Simulation summary

LaScGa6 in P4/mmm
functional: PBEsol
D(E) averaged from about 0.4 eV below to about 0.4 eV above E<sub>F</sub>: 0.442 states/eV per atom

orthorhombic ZrTiAs<sub>2</sub>Te<sub>2</sub> in Imm2, neutral Ti vacancy, 30-atom supercell
functional: LDA
D(E) averaged from about 0.4 eV below to about 0.4 eV above E<sub>F</sub>: 0.413 states/eV per atom

Ag3Cu2Al3 in P3m1, neutral Cu-on-Al antisite (next to 3 Ag and 9 Al), 32-atom cell
functional: v2-sregTM
D(E) averaged from about 0.4 eV below to about 0.4 eV above E<sub>F</sub>: 0.305 states/eV per atom

rhombohedral Y<sub>2</sub>Cr<sub>3</sub>Al in R-3m
functional: LDA
D(E) averaged from about 0.4 eV below to about 0.4 eV above E<sub>F</sub>: 1.366 states/eV per atom

trigonal Si<sub>3</sub>C<sub>2</sub>Sn in P3m1
functional: SCAN
D(E) averaged from about 0.4 eV below to about 0.4 eV above E<sub>F</sub>: 0.111 states/eV per atom

tetragonal Pd<sub>2</sub>Au in I4/mmm, neutral B interstitial, 27-atom supercell
functional: LDA
D(E) averaged from about 0.4 eV below to about 0.4 eV above E<sub>F</sub>: 1.029 states/eV per atom

trigonal TaNbCAs in P-3m1
functional: HSE06
D(E) averaged from about 0.4 eV below to about 0.4 eV above E<sub>F</sub>: 0.267 states/eV per atom

monoclinic Sc<sub>6</sub>HfZrO<sub>12</sub> in Pm
functional: rev-vdW-DF2
D(E) averaged from about 0.4 eV below to about 0.4 eV above E<sub>F</sub>: 0.144 states/eV per atom